rev-vdW-DF2 run on iridium tribromide in C2/m finished: E_f = -0.54 eV/atom; vs expt.: formation enthalpy = -177.8 kJ/mol (298.15 K)
PET-MAD-S 1.6 (machine-learned potential) run on Ba2Sn3PbTe6 in Cm finished: E_f = -0.90 eV/atom
PET-OMAD-S (machine-learned potential) run on ScInS2 in R-3m finished: E_f = -1.35 eV/atom
HSE06 run on CsFeF4 in Pbcm (remark: not the ground state) finished: E_f = -2.80 eV/atom
r2SCAN run on Y4Hf2AsP5 in C2/m finished: E_f = -1.71 eV/atom
WC run on AgTlO2 in R-3m (remark: doubtful: it includes the strain energy of another functional's geometry) finished: E_f = -0.44 eV/atom
MACE-MPA-0 (machine-learned potential) run on SrSc2S3O in Cmc2_1 finished: E_f = -2.29 eV/atom
r2SCAN run on Hf2TiVTa4Ge4 in Amm2 finished: E_f = -0.47 eV/atom
rVV10 run on Hf4SnSe9Te in Cm, sheet, 1 layer finished: E_f = -0.91 eV/atom
r2SCAN run on Y4BiTe3 in Cmmm finished: E_f = -1.45 eV/atom
r2SCAN+SOC run on Y2Sb in P4/nmm (remark: doubtful: it includes the strain energy of another functional's geometry) finished: E_f = -0.99 eV/atom
optB86b-vdW run on InAl4P4As in R3m (remark: doubtful: it includes the strain energy of another functional's geometry) finished: E_f = -0.51 eV/atom
PET-MAD-S 1.6 (machine-learned potential) run on FrPbSb in C2/m finished: E_f = -0.44 eV/atom
HSE06 run on TaTiPtAl3 in P6_3mc (remark: doubtful: it includes the strain energy of another functional's geometry) finished: E_f = -0.72 eV/atom
HSE06 run on SrZn2AlSi in I4mm (remark: doubtful: it includes the strain energy of another functional's geometry) finished: E_f = -0.29 eV/atom
r2SCAN run on Rb2NaRuF6 in Fm-3m finished: E_f = -2.64 eV/atom